Simulation summary

Compound  Space group  Functional  Remark  Result
BeRh2O4  #62  r2SCAN+U  -  relative weight of four-phonon processes in the scattering of heat-conducting phonons at 300 K (r2SCAN+U Boltzmann transport) 1.6 %
Mg3Al14O24  #8  DFT (r2SCAN)  the crystal is unstable  energy released on reaction with ice 0.52 eV per molecule
ZnSc2O4  #227  DFT (r2SCAN)  -  static k value 15.5
PbTe2  R-3m  Meep, on r2SCAN  -  ER of the wire-grid polarizer (WGP) at 365 nm 24.6 dB; transmittance of the wire-grid polariser at a wavelength of 365 nm 65 %